Simulation summary

compound & space group & case & functional & workfunction [eV] \\
\hline
AuGa & No. 62 & (110) slab, 4.7 Å thin film & LDA & 4.75 \\